First-principles data

According to r2SCAN, CaIn2O4 (Fd-3m) (at 300 K) has a median mean free path (MFP) of heat-conducting phonons of 150 nm, a median heat-carrier speed of 3.0 km s⁻¹ and a τ_median of heat-conducting phonons of 37 ps.

According to r2SCAN, Li₇O₆Sb (R3, no. 146) (at 300 K) has a median mean free path (MFP) of heat-conducting phonons of 25 nm, a median heat-carrier speed of 4.2 km s⁻¹ and a τ_median of heat-conducting phonons of 6.2 ps.

According to r2SCAN+rVV10, Al₃AsTe₃ (Cm, no. 8) (at 300 K) has a median mean free path (MFP) of heat-conducting phonons of 45 nm, a median heat-carrier speed of 1.7 km s⁻¹ and a τ_median of heat-conducting phonons of 27 ps.

At the r2SCAN level, N₈SiTi₇ (Fm3̄m, no. 225) (at 600 K) shows a median mean free path (MFP) of heat-conducting phonons of 34 nm, a median heat-carrier speed of 5.2 km s⁻¹ and a τ_median of heat-conducting phonons of 5.8 ps.

According to r2SCAN, C40 CrSi₂ (at 600 K) has a median mean free path (MFP) of heat-conducting phonons of 15 nm, a median heat-carrier speed of 4.7 km s⁻¹ and a τ_median of heat-conducting phonons of 3.8 ps.

At the r2SCAN level, BaCuS₃Ti (Cmcm, no. 63) (at 300 K) shows a median mean free path (MFP) of heat-conducting phonons of 21 nm, a median heat-carrier speed of 2.4 km s⁻¹ and a τ_median of heat-conducting phonons of 9.0 ps.

According to r2SCAN+U, Ni₂O₆SrTe (R3, no. 146) (at 600 K) has a median mean free path (MFP) of heat-conducting phonons of 27 nm, a median heat-carrier speed of 3.2 km s⁻¹ and a τ_median of heat-conducting phonons of 6.1 ps.

According to r2SCAN, AuGeS (Pmn21) (at 600 K) has a median mean free path (MFP) of heat-conducting phonons of 8.6 nm, a median heat-carrier speed of 1.6 km s⁻¹ and a τ_median of heat-conducting phonons of 4.9 ps.

At the r2SCAN level, La6MgGe2S14 (P3) (at 300 K) shows a median mean free path (MFP) of heat-conducting phonons of 55 nm, a median heat-carrier speed of 2.6 km s⁻¹ and a τ_median of heat-conducting phonons of 18 ps.

According to r2SCAN+rVV10, InGa3As4 (P-43m) (at 600 K) has a median mean free path (MFP) of heat-conducting phonons of 110 nm, a median heat-carrier speed of 2.5 km s⁻¹ and a τ_median of heat-conducting phonons of 38 ps.

At the r2SCAN+rVV10 level, As₄In₂MgSn (I4̄2m, no. 121) (at 300 K) shows a median mean free path (MFP) of heat-conducting phonons of 260 nm, a median heat-carrier speed of 2.1 km s⁻¹ and a τ_median of heat-conducting phonons of 110 ps.

According to r2SCAN, Cr₂S₄Zr (C2/m, no. 12) (at 600 K) has a median mean free path (MFP) of heat-conducting phonons of 14 nm, a median heat-carrier speed of 3.2 km s⁻¹ and a τ_median of heat-conducting phonons of 3.9 ps.

According to r2SCAN, Cu₂O₄Se-II (at 600 K) has a median mean free path (MFP) of heat-conducting phonons of 17 nm, a median heat-carrier speed of 2.2 km s⁻¹ and a τ_median of heat-conducting phonons of 7.0 ps.

According to r2SCAN+rVV10, Al₂EuSe₄ (Cccm, no. 66) (at 600 K) has a median mean free path (MFP) of heat-conducting phonons of 8.2 nm, a median heat-carrier speed of 1.9 km s⁻¹ and a τ_median of heat-conducting phonons of 4.3 ps.

At the r2SCAN level, Ca₂O₄Pt (Pbam, no. 55) (at 300 K) shows a median mean free path (MFP) of heat-conducting phonons of 42 nm, a median heat-carrier speed of 3.1 km s⁻¹ and a τ_median of heat-conducting phonons of 13 ps.

According to r2SCAN, AgF₆GaMg (P3̄1c, no. 163) (at 300 K) has a median mean free path (MFP) of heat-conducting phonons of 8.0 nm, a median heat-carrier speed of 1.9 km s⁻¹ and a τ_median of heat-conducting phonons of 4.3 ps.